DFT results

| Crystal | Space group | expt. | Method | E_f [eV per atom] |
|---|---|---|---|---|
| cubic perovskite barium zirconium oxide | - | formation enthalpy = -1779.5 kJ/mol (298 K) | HSE | -3.42 |
| tetragonal MoSiP | P4/nmm, tetragonal | - | r²SCAN | -0.31 |